compound; symmetry; method; remark; net magnetization [μB per atom]
Ca2AuN; R-3m; r²SCAN; -; 0.00
CaV3O6; P42/nmc; r²SCAN; -; 0.50
Ga₄Ti₇O₁₆; R3̄m; r²SCAN; the magnetic order is undecided; 0.04
Hf₆Hg₄Bi₂N₃; C2/m; r²SCAN; -; 0.00